First-principles data

[HSE06 on r²SCAN+rVV10 geometries] monoclinic P21/c ZrO2 doped with 25% Sn on the cation sites, stress-free, one quasi-random Zr24Sn8O64 cell (remark: not checked against measurements): energy relative to the polar Pca21 phase = -52.2 meV per formula unit
[transition-state theory on ωB97M-V//r²SCAN+rVV10] amorphous HfO2 with 6.7 OH per nm², reaction O-H* + Ru(EtCp)2 → O-Ru(EtCp)* + EtCpH (Ru(EtCp)2 = bis(ethylcyclopentadienyl)ruthenium) at a full inhibitor layer of bis(dimethylamino)dimethylsilane (bound by SiMe2(NMe2)2 + H* → SiC4H12N* + C2H7N; 1.7 per nm²), 1.19 nm² cell, gas at 10 Pa (remark: not checked against measurements; a surface atom is drawn up, over an unknown barrier; an unconfirmed saddle; one patch of a glass that a learned potential made; the separated products may be too high; with estimated vibrations): log10 of the net rate per site in s⁻¹, ignoring competing reactions (150 °C) = -42.1, log10 of the net rate per site in s⁻¹, ignoring competing reactions (250 °C) = -34.4, log10 of the net rate per site in s⁻¹, ignoring competing reactions (350 °C) = -29.2
[r²SCAN] amorphous InGaZnO4 (cooled at 3 K/ps), O atom (neighbours Zn at 2.04 Å (which has 4 O), In at 2.15 Å (5 O), In at 2.18 Å (5 O), In at 2.18 Å (3 O); 2.98 Å from the defect) at an O vacancy holding one H (charge 0; as H on metal; the missing O was bonded to 3 In; nearest metals In at 2.1 Å, In at 2.1 Å, In at 2.2 Å, Zn at 2.9 Å and Ga at 3.5 Å) (remark: not checked against measurements; a learned potential made the glass; it may ionize in a larger cell; this form is never the stable one in HSE06): isotropic ¹⁷O hyperfine coupling = -75.1 MHz, principal ¹⁷O hyperfine value (smallest in size) = -66.6 MHz, principal ¹⁷O hyperfine value (middle in size) = -67.4 MHz, principal ¹⁷O hyperfine value (largest in size) = -91.3 MHz
[optB88-vdW//rev-vdW-DF2] *CHCO → *CHC + *O over Ru(10-15) (remark: the same calculation in rev-vdW-DF2 missed its lab check): activation barrier from the adsorbed reactant = 0.69 eV
[ωB97X-D3(BJ)] ligand-exchange pathway from Si(CH3)4 + AlCl3 to SiCl(CH3)3 + Al(CH3)Cl2 in the gas phase: Si-Cl distance (new bond in the first product) = 2.08 Å, Si-Cl Mayer bond order (new bond in the first product) = 1.09, Hirshfeld charge on the Si in the first product = 0.39 e, Al-C distance (new bond in the second product) = 1.93 Å, Al-C Mayer bond order (new bond in the second product) = 1.13, Hirshfeld charge on the Al in the second product = 0.56 e
[rev-vdW-DF2 on r²SCAN+rVV10 geometries] one Hf atom on a perfect, vacancy-free 1H-MoTe2 ML sheet (freestanding) (remark: not checked against measurements; the top is a crossing of two electronic states; a trap on the path costs more to leave; assumes that the spin changes freely): barrier to pass through the sheet from where it lands = 0.24 eV
[r²SCAN+rVV10] clean Ge(001)-(2×1), reaction BH3(g) → BH2* + H* (dissociative adsorption; BH2 goes to the Ge atom and H to the Sn atom) at neighbouring atoms of two dimers in one row (bare Ge and bare Sn), 2.56 nm² cell: zero-point correction to the activation barrier (from the adsorbed state) = -0.09 eV, zero-point correction to the transition-state energy (relative to the separated reactants) = -0.01 eV, zero-point correction to the adsorption energy before reaction = 0.08 eV, zero-point correction to the reaction energy (from the separated reactants to the product) = 0.04 eV
[ωB97M-V/C-PCM//B3LYP-D4 with no outer waters] the aqueous equilibrium [Co(H2O)6]²⁺ + C2H7NO ⇌ [Co(C2H7NO)(H2O)4]²⁺ + 2 H2O, ligand, in any protonation state: ethanolamine (remark: the same calculation in ωB97M-V/SMD missed its lab check): log10 of the binding constant at 25 °C = 7.7
[ωB97M-V/C-PCM//B3LYP-D4] Ge–H bond-breaking reaction between the F⁻ anion and GeH3-H with water as solvent, 3 further explicit waters, etchant at 1 mol/L, direct path with no adduct (remark: this method missed its lab check; ωB97M-V's barriers for Ge and SiGe are far above those from measured etch rates): Gibbs energy barrier at 25 °C (largest rise from the reactants or any minimum reached first) = 165.8 kJ/mol, log10 of the Eyring rate per bond in s⁻¹ (25 °C, 1 mol/L of etchant) = -16.2
[PBEsol] cubic GaAs, Sn_Ga center, charge +1: on-site force constant of Sn (in any direction) = 10.7 eV/Å²
[optB88-vdW//rev-vdW-DF2] an adlayer of EtCp on Rh(211), 1.07 nm² cell (remark: not checked against measurements; a forced packing, past saturation): mean formation energy per adsorbate (4.7 per nm², against CH4(g) and H2(g)) = 6.31 eV
[scalar-relativistic LDA] isolated neutral C–Ag diatomic system, lowest electronic state found, spin-unrestricted (remark: unlike r2SCAN's): net number of unpaired spins (1.6 Å apart) = 1, net number of unpaired spins (1.8 Å apart) = 1
[RPBE//r²SCAN+rVV10] α-quartz SiO2(10-10) with 7.6 vicinal silanols per nm², etch step (*O)3Si(OH) + HF(g) + HF(g) → (*O)3SiF + HF(g) + H2O(g) (HF replacing OH, with a second HF as the proton's relay), 1.31 nm² cell (remark: not checked against measurements): co-adsorption energy of both molecules before reaction (negative if bound) = -0.67 eV, reaction energy (from the separated reactants to the separated products) = -0.05 eV, reaction energy (from the separated reactants to the adsorbed products, before desorption) = -0.49 eV, desorption energy of both gaseous products = 0.45 eV
[r²SCAN+rVV10] freestanding (-101)-oriented monoclinic ZrO2 (P21/c) thin film with a thickness of 8 cation layers, with 3 H2O taken up on each face per 35 Å² cell (remark: not checked against measurements): effective coordination number in cation layer 1 (counted from the surface, mean of both faces) = 6.5, effective coordination number in cation layer 2 (counted from the surface, mean of both faces) = 6.5, effective coordination number in cation layer 3 (counted from the surface, mean of both faces) = 6.6, effective coordination number in cation layer 4 (counted from the surface, mean of both faces) = 6.7
[transition-state theory with Eckart tunneling on CCSD(T)//ωB97X-D3(BJ)] the gas-phase ligand exchange SiHCl3 + AlCl3 → SiCl4 + AlHCl2 (remark: not checked against measurements): log10 of the rate constant in cm³ molecule⁻¹ s⁻¹ (100 °C, high-pressure limit) = -28.0, log10 of the rate constant in cm³ molecule⁻¹ s⁻¹ (200 °C, high-pressure limit) = -25.3, log10 of the rate constant in cm³ molecule⁻¹ s⁻¹ (300 °C, high-pressure limit) = -23.4, log10 of the rate constant in cm³ molecule⁻¹ s⁻¹ (400 °C, high-pressure limit) = -22.1
[r²SCAN-D4//PBE0-D3(BJ)] gas-phase reaction BiH2(nPr) → BiH2 + nPr (remark: not checked against measurements): bond dissociation enthalpy at 298 K = 173.2 kJ/mol